Formula	Symmetry	Method	Remark	Ratio of bulk to shear moduli (K/G)	Longitudinal wave speed c_L [km/s]	v_t [km/s]	Average sound velocity [km/s]	θ_Debye [K]	κ_ph,min [W/m-K]
Mg3AuIn	Pm-3m	r2SCAN	metallic, and in good metals electrons carry most of the heat	2.74	3.83	1.90	2.13	231	0.57
Y₆AuSe₃S₂	C2/m, monoclinic	r2SCAN	metallic, and in good metals electrons carry most of the heat	1.69	4.77	2.74	3.05	317	0.70
Ba-Sr-Rh-Cu compound BaSrRhCu	R3m, rhombohedral	r2SCAN+rVV10	metallic, and in good metals electrons carry most of the heat	2.67	2.78	1.39	1.56	146	0.30
CuOF₂	C2/m, monoclinic	r2SCAN+rVV10	-	2.12	3.49	1.88	2.10	269	0.75
C₁₆H₁₄O₆Zn	P2₁, monoclinic	r2SCAN+rVV10	-	2.03	4.22	2.30	2.57	368	1.1
rubidium strontium cerium oxide Rb₂SrCeO₄	P2/m, monoclinic	r2SCAN	-	1.86	4.85	2.72	3.02	339	0.81
Ta-Pd-Zn compound TaPd₃Zn₂	P4/mmm, tetragonal	r2SCAN	metallic, and in good metals electrons carry most of the heat	2.59	4.77	2.41	2.70	329	0.89
B31 manganese phosphide	-	r2SCAN	metallic, and in good metals electrons carry most of the heat	0.92	6.71	4.47	4.89	630	1.6
Sc₂S₃ (scandium(III) sulfide)	Fddd, orthorhombic	r2SCAN	-	1.48	6.37	3.80	4.21	451	1.0
Mg-Ni-Al compound MgNi₃Al₂	P4/mmm, tetragonal	r2SCAN	metallic, and in good metals electrons carry most of the heat	1.99	6.31	3.46	3.86	496	1.4
lanthanum zinc aluminum germanide LaZn₂AlGe	P4/nmm, tetragonal	r2SCAN	metallic, and in good metals electrons carry most of the heat	1.57	4.92	2.89	3.20	354	0.82
Ca-Cu compound Ca₂Cu₃	Cmce, orthorhombic	r2SCAN	metallic, and in good metals electrons carry most of the heat	2.39	4.43	2.30	2.57	283	0.69
iron aluminum silicide Fe₂AlSi	P4/mmm, tetragonal	r2SCAN	metallic, and in good metals electrons carry most of the heat	1.63	8.18	4.75	5.27	712	2.0
CaMnB₂O₅	P2₁/c, monoclinic	r2SCAN+U	-	2.34	7.04	3.67	4.11	553	1.6
silver gallium sulfide Ag₂GaS₃	Imm2, orthorhombic	r2SCAN	metallic, and in good metals electrons carry most of the heat	4.04	4.20	1.81	2.05	218	0.56
Y-Ru-Cu-Zn compound Y₄RuCu₂Zn	R-3m, rhombohedral	r2SCAN	metallic, and in good metals electrons carry most of the heat	2.29	4.46	2.34	2.62	283	0.67